Simulation summary

Hg3Zn5S5Se3 in P3m1, +0.5% biaxial strain in the (0001) plane by HSE06 → theoretical smallest direct gap 0.748 eV
Hf2NbGeO8 in Cmmm by MACE-MPA-0 (machine-learned potential) → lowest optical phonon at the zone centre (negative if imaginary) 68.04 cm⁻¹